Computed values

Within HSE06, orthorhombic TlNaTe in Pnma, no. 62 is found to have a computed Eg^dir of 1.10 eV and a computed Eg (with SOC) of 0.92 eV.
monoclinic ZnHg2Te3 in Cc, no. 9 was studied in r2SCANh, where its computed Eg^dir equals 0.66 eV and its ρ equals 7.19 g/cc.
monoclinic WLi3O4 in P2/c, no. 13 was studied in HSE06, where its computed Eg^dir equals 1.28 eV and its computed Eg (with SOC) equals 0.96 eV.
Within HSE06, LiZn2GaSe4 in I-42m is found to have a computed Eg^dir of 2.81 eV.
trigonal CdO2C2N2 in P-3m1, no. 164 was studied in HSE06, where its computed Eg^dir equals 5.20 eV.
PrFe3(BO3)4 in R32 was studied in r2SCAN+U (remark: 4f levels left out), where its computed Eg^dir equals 2.65 eV and its computed Eg (with SOC) equals 2.62 eV.
Within HSE06+D3, tetragonal Cu2SrGeS4 in I-42m, no. 121 is found to have a computed Eg^dir of 1.75 eV, a computed Eg (with SOC) of 1.75 eV, a ρ of 4.44 g/cc and an energy above the convex hull of competing phases of 26 meV atom⁻¹. When Cu2SrGeS4 (trigonal) is measured, the band gap is 2.8 eV and the density is 4 g/cm³ (directly measured, not X-ray).
Within HSE06, monoclinic KSi2P3 in C2/c, no. 15 is found to have a computed Eg^dir of 1.77 eV.